amorphous InGaZnO4 (a-InGaZnO4), Zn atom (bonded to 4 O; 3.78 Å from the defect) at interstitial H (charge -1; as H on metal; nearest metals Zn at 1.7 Å, Zn at 1.7 Å, In at 2.6 Å, Ga at 3.3 Å and Zn at 3.3 Å) / HSE06 on r²SCAN geometries (remark: such values missed their lab check; a learned potential made the glass; usually not the lowest form at this charge) / C_Q (e²qQ/h) of ⁶⁷Zn: -29.4 MHz